LiPtTi4 (P4/mmm, no. 123), (110) plane strained biaxially by -2.4%
functional: r2SCAN
mean atomic volume: 16.2 Å3/atom

Sn2GaAlZn4Ba2 (Amm2, no. 38)
functional: PET-MAD-S 1.6 (machine-learned potential)
mean atomic volume: 23.9 Å3/atom